Computed values

| compound | case | functional | remark | result |
|---|---|---|---|---|
| α-cristobalite SiO2(101) with 4.9 Q3 silanols (single Si-OH) per nm² | reaction O-SiMe2(NMe2)* + NH2 → O-SiMe2(NMeCH2)* + NH3 (hydrogen abstraction by a radical; following O-H* + SiMe2(NMe2)2 → O-SiMe2(NMe2)* + HNMe2; the grafted Si is bonded to one O of the surface), 1.63 nm² cell | r²SCAN+rVV10 | - | zero-point correction to the activation barrier (from the adsorbed state) -0.07 eV; zero-point correction to the transition-state energy (relative to the separated reactants) -0.02 eV; zero-point correction to the adsorption energy before reaction 0.05 eV; zero-point correction to the reaction energy (from the separated reactants to the separated products) 0.03 eV |
| amorphous-phase Al2O3, θ(F) = 7.2 nm⁻² | ligand transfer F* + Hhfac → hfac* + HF, which hands hfac to a top Al atom (originally bonded to 2 O and 2 F), 1.11 nm² cell | r²SCAN+rVV10 | one patch of a glass that a learned potential made; the surface is metastable, as it has a lower form | zero-point correction to the activation barrier (from the adsorbed state) -0.04 eV; zero-point correction to the transition-state energy (relative to the separated reactants) 0.01 eV; zero-point correction to the adsorption energy before reaction 0.05 eV; zero-point correction to the reaction energy (from the separated reactants to the separated products) -0.07 eV |
| Si(111) covered by 1 ML Cl (one per top Si atom) | etch step F(g) → F (on its neighbour Si), with the surface's Si-Si parted (the first reaction of F• near the Si-Si back bond of (*Si)2SiCl2; once the site has reacted with 1 Cl2), 1.15 nm² cell | r²SCAN+rVV10 | an adsorbed atom starts beneath the surface; includes the strain of a crowded layer; its electronic state is in doubt; the etchant has already bound at the start; the saddle may be that of another motion | zero-point correction to the activation barrier (from the start of the path) -0.04 eV; zero-point correction to the transition-state energy (relative to the separated reactants) 0.02 eV |
| 2×1-reconstructed Si0.5Ge0.5(100) surface, one H per dimer atom | etch step (*Ge)2GeF2 + HF(g) → (*Ge)GeF3 + *GeH (HF breaking the Ge-Ge back bond; once the site has reacted with 1 HF), 1.22 nm² cell | r²SCAN+rVV10 | one random arrangement of the alloy | zero-point correction to the activation barrier (from the adsorbed state) -0.15 eV; zero-point correction to the transition-state energy (relative to the separated reactants) -0.07 eV; zero-point correction to the adsorption energy before reaction 0.08 eV; zero-point correction to the reaction energy (from the separated reactants to the product) 0.01 eV |
| otherwise H-covered Ge(110) | reaction SiH3Cl(g) → SiH3* + Cl* (dissociative adsorption) at two bonded surface atoms (bare Ge and bare Ge), 1.36 nm² cell | r²SCAN+rVV10 | - | zero-point correction to the activation barrier (from the adsorbed state) -0.01 eV; zero-point correction to the transition-state energy (relative to the separated reactants) 0.01 eV; zero-point correction to the adsorption energy before reaction 0.02 eV; zero-point correction to the reaction energy (from the separated reactants to the product) 0.02 eV |
| β-Si3N4(0001) with 6.0 NH2 and 6.0 NH per nm² | reaction N-H* + GaMe3 → N-GaMe2* + CH4 (first ligand exchange), 1.50 nm² cell | r²SCAN+rVV10 | - | zero-point correction to the activation barrier (from the adsorbed state) -0.13 eV; zero-point correction to the transition-state energy (relative to the separated reactants) -0.04 eV; zero-point correction to the adsorption energy before reaction 0.09 eV; zero-point correction to the reaction energy (from the separated reactants to the separated products) 0.02 eV |
| fluorinated (10-10) facet of wurtzite-phase ZnO carrying 11.9 F per square nanometre | ligand transfer F* + AlCl3 → Cl* + AlFCl2, which hands Cl to a top Zn atom (originally bonded to 4 F and 1 O), 1.34 nm² cell | r²SCAN+rVV10 | other bonds change too; the surface is metastable, as it has a lower form | zero-point correction to the activation barrier (from an intermediate) 0.02 eV; zero-point correction to the transition-state energy (relative to the separated reactants) 0.05 eV; zero-point correction to the reaction energy (from the separated reactants to the separated products) 0.00 eV |
| bare 4H-SiC(11-20) | etch step CH3F(g) → CH3 (on 1 Si) + F (on 1 Si) (CH3F breaking its C-F bond), 1.07 nm² cell | r²SCAN+rVV10 | - | zero-point correction to the activation barrier (from the adsorbed state) -0.12 eV; zero-point correction to the transition-state energy (relative to the separated reactants) -0.07 eV; zero-point correction to the adsorption energy before reaction 0.06 eV |